Calculated properties

## Y₆Ni₂Zn [Immm]
r²SCAN results
K_0: 59 GPa

## LaRuIn4 [Pmma], 99Ru Mössbauer spectrum
r²SCAN results
isomer shift (IS) at the Ru site relative to Ru metal: -0.56 mm/s
Mössbauer quadrupole coupling of ruthenium: -0.02 mm/s

## Ca2Rh5GaP2 [P4/mbm]
r²SCAN results
phosphorus 3p occupation number per atom: 3.5
occupied P 3p band centre relative to E_F: -5.65 eV

## Na₂TlBiSe₄ [P2/m]
r2SCAN+rVV10 results
formation energy per atom: -0.75 eV per atom

## Co(PO₄)(OH) [P1̄]
r2SCAN+U results
electron DOS effective mass: 6.6 m0
effective DOS N_c (T = 300 K): 4.2e+20 cm^-3
gap to the next-higher conduction band in the same spin channel: 0.02 eV
effective mass of holes: 4.9 m0
hole density-of-states effective mass: 9.0 m0
effective valence band density of states (300 K): 6.8e+20 cm^-3

## CaLaPd5Sn2 [P4/mmm], 119Sn Mössbauer spectrum
r²SCAN results
δ(Sn) relative to CaSnO₃ or SnO₂: 1.69 mm/s
quadrupolar splitting for Sn: -0.69 mm/s
EFG V_zz (Sn): 8.36 ×10²¹ V/m²
asymmetry parameter η of the Sn EFG tensor: 0.00

## CsSnS3 [P-1]
r2SCAN+rVV10 results
electron DOS effective mass: 1.1 m0
effective DOS N_c (T = 300 K): 2.9e+19 cm^-3
energy distance from the lowest conduction band to the next: 0.62 eV
effective mass of holes: 4.1 m0
hole density-of-states effective mass: 4.8 m0
effective valence band density of states (300 K): 2.6e+20 cm^-3

## Rb₂Au₂PaTe₄ [C2/m]
r2SCAN+rVV10 results
VBM-referenced center of mass of the occupied Pa 5f partial DOS: -0.80 eV
tellurium 5s occupation number per atom: 1.8
VBM-referenced center of mass of the occupied Te 5s partial DOS: -11.37 eV
tellurium 5p occupation number per atom: 4.6
VBM-referenced center of mass of the occupied Te 5p partial DOS: -2.69 eV

## MgSnVF₆ [P3̄1c]
r2SCAN + SOC results
magnetic anisotropy constant K: 0.019 MJ/m³
MAE: 0.015 meV per magnetic atom
magnetic polarization J (spin only): 0.28 T

## Zn₈Al [I4/mmm]
r²SCAN results
real part ε_1 of the complex permittivity for 633 nm light: -15
imaginary permittivity ε″ at 633 nm: 35

## Cu₂PdSi [Cmcm]
r²SCAN results
real part ε_1 of the complex permittivity for 633 nm light: -11
imaginary permittivity ε″ at 633 nm: 19

## LaPd₉Au₃ [C2/m]
r²SCAN results
lanthanum 5d occupation number per atom: 1.8
occupied La 5d band centre relative to E_F: -2.80 eV
lanthanum 4f occupation number per atom: 0.2
occupied La 4f band centre relative to E_F: -1.87 eV
palladium 4d occupation number per atom: 9.4
occupied Pd 4d band centre relative to E_F: -2.10 eV

## MgHf₃Rh₄ [R3̄m]
r²SCAN results
volume per atom: 16.7 Å^3/atom

## Ca₃LaMg₈ [R3m]
r²SCAN results
EFG V_zz (La): -1.90 ×10²¹ V/m²
asymmetry parameter η of the La EFG tensor: 0.00
magnitude of the La quadrupole coupling constant: 9.45 MHz
highest La NQR frequency: 2.03 MHz

## ZnMnTi(PO₄)₃ [Cc]
r2SCAN+U results
zinc 3d occupation number per atom: 10
VBM-referenced center of mass of the occupied Zn 3d partial DOS: -5.50 eV
manganese 3d occupation number per atom: 4.8
VBM-referenced center of mass of the occupied Mn 3d partial DOS: -3.86 eV
titanium 3d occupation number per atom: 1.9
VBM-referenced center of mass of the occupied Ti 3d partial DOS: -5.12 eV

## NaAl11O17 [R3m]
r²SCAN results
m_e*: 0.47 m0